{"compound": "(100)-oriented La2MgPd2 surface", "space_group": "P4/mbm, No. 127", "system": "outermost layer Mg, subsurface Pd and, on the other side, outermost layer Pd, subsurface La", "method": "r2SCAN meta-GGA", "average surface energy of the two slab faces [J/m²]": 0.97, "mean direction-averaged surface stress (tensile positive) [N/m]": 0.5}
{"compound": "(001)-oriented Ba5SSe4 surface", "space_group": "Immm, No. 71", "system": "outermost layer half a plane of BaSe, subsurface BaSe, BaSe and BaS and, on the other side, outermost layer half a plane of BaSe, subsurface BaSe and BaS", "method": "r2SCAN+rVV10", "average surface energy of the two slab faces [J/m²]": 0.65, "E − E_VBM of occupied surface states [eV]": 0.22, "mean direction-averaged surface stress (tensile positive) [N/m]": 0.4}
{"compound": "Y2MnCoSi2C", "space_group": "Cm", "system": "(20-1) surface, ending in C over Y and Mn and, on the other side, ending in Y over Co", "method": "r2SCAN meta-GGA", "average surface energy of the two slab faces [J/m²]": 1.99, "mean direction-averaged surface stress (tensile positive) [N/m]": 0.6}
{"compound": "(101)-oriented Al15AuCu4La5 surface", "space_group": "I4mm, No. 107", "system": "outermost layer La, subsurface Al, Cu, Al, Al, La, Al, Cu, Al, Al, La, Al and Au and, on the other side, outermost layer Al, subsurface Al, Cu, Al, La, Al, Al, Cu, Al, La, Al, Al and Au", "method": "r2SCAN meta-GGA", "average surface energy of the two slab faces [J/m²]": 1.39, "mean direction-averaged surface stress (tensile positive) [N/m]": 1.5}
{"compound": "FeSi-type OsSi", "space_group": "P213", "system": "(111) surface, ending in half a plane of Os over 3 Si and, on the other side, ending in half a plane of Os over Si", "method": "r2SCAN meta-GGA", "average surface energy of the two slab faces [J/m²]": 2.52, "mean direction-averaged surface stress (tensile positive) [N/m]": 3.6}
{"compound": "ZnGaAlO4", "space_group": "Imma", "system": "(001) surface, ending in half a plane of Zn over 2 O and, on the other side, ending in half a plane of Zn over Al2O4", "method": "r2SCAN meta-GGA", "average surface energy of the two slab faces [J/m²]": 1.53, "E − E_VBM of occupied surface states [eV]": 0.51, "bulk CBM minus lowest unoccupied surface-state energy [eV]": 0.32, "mean direction-averaged surface stress (tensile positive) [N/m]": 0.8}
{"compound": "HfRh4Zn2Ga", "space_group": "P4/mmm", "system": "(100) surface, ending in HfRh2Zn over Rh2ZnGa and, on the other side, ending in Rh2ZnGa over HfRh2Zn", "method": "r2SCAN meta-GGA", "average surface energy of the two slab faces [J/m²]": 2.03, "mean direction-averaged surface stress (tensile positive) [N/m]": 3.0}
{"compound": "(100)-oriented B2FeMn surface", "space_group": "Amm2, No. 38", "system": "outermost layer MnB, subsurface FeB and, on the other side, outermost layer FeB, subsurface MnB", "method": "r2SCAN meta-GGA", "average surface energy of the two slab faces [J/m²]": 3.04, "mean direction-averaged surface stress (tensile positive) [N/m]": 3.6}
{"compound": "(100)-oriented cubic Laves phase Al2Gd surface", "system": "outermost layer Gd, subsurface 2 Al and, on the other side, outermost layer 2 Al, subsurface Gd", "method": "r2SCAN meta-GGA", "average surface energy of the two slab faces [J/m²]": 1.48, "mean direction-averaged surface stress (tensile positive) [N/m]": 1.3}
{"compound": "(001)-oriented Ca2CoRhSn4 surface", "space_group": "Amm2, No. 38", "system": "outermost layer Ca, subsurface 2 Sn and Co and, on the other side, outermost layer Ca, subsurface 2 Sn and Rh", "method": "r2SCAN meta-GGA", "average surface energy of the two slab faces [J/m²]": 0.69, "mean direction-averaged surface stress (tensile positive) [N/m]": 0.3}
{"compound": "LaMg3", "space_group": "Fm-3m", "system": "(111) surface, ending in half a plane of Mg over La and, on the other side, ending in half a plane of Mg over Mg and Mg", "method": "r2SCAN meta-GGA", "average surface energy of the two slab faces [J/m²]": 1.00, "mean direction-averaged surface stress (tensile positive) [N/m]": 0.6}
{"compound": "(001)-oriented O12Sr4Ti3Zr surface", "space_group": "P4/mmm, No. 123", "system": "outermost layer ZrO2, subsurface SrO and, on the other side, outermost layer SrO, subsurface TiO2, SrO, TiO2, SrO and TiO2", "method": "r2SCAN meta-GGA", "average surface energy of the two slab faces [J/m²]": 1.09, "E − E_VBM of occupied surface states [eV]": 0.66, "bulk CBM minus lowest unoccupied surface-state energy [eV]": 0.25, "mean direction-averaged surface stress (tensile positive) [N/m]": 1.5}
{"compound": "(0001)-oriented Co3W surface", "space_group": "P-6m2, No. 187", "system": "outermost layer Co, subsurface Co and W and, on the other side, outermost layer Co, subsurface W", "method": "r2SCAN meta-GGA", "average surface energy of the two slab faces [J/m²]": 2.23, "mean direction-averaged surface stress (tensile positive) [N/m]": 0.2}
{"compound": "(0001)-oriented Al2CoZr6 surface", "space_group": "P-62m, No. 189", "system": "outermost layer Zr3Co, subsurface Zr3Al2 and, on the other side, outermost layer Zr3Al2, subsurface Zr3Co", "method": "r2SCAN meta-GGA", "average surface energy of the two slab faces [J/m²]": 1.86, "mean direction-averaged surface stress (tensile positive) [N/m]": 1.9}
{"compound": "(010)-oriented Co2La3Sn7 surface", "space_group": "Cmmm, No. 65", "system": "outermost layer 2 Sn, subsurface Co and, on the other side, outermost layer LaSn, subsurface 2 Sn", "method": "r2SCAN meta-GGA", "average surface energy of the two slab faces [J/m²]": 0.91, "mean direction-averaged surface stress (tensile positive) [N/m]": 0.2}
{"compound": "(001)-oriented FeMoTa4 surface", "space_group": "P4/mmm, No. 123", "system": "outermost layer Ta, subsurface Fe and, on the other side, outermost layer Ta, subsurface Mo", "method": "r2SCAN meta-GGA", "average surface energy of the two slab faces [J/m²]": 3.25, "mean direction-averaged surface stress (tensile positive) [N/m]": 3.0}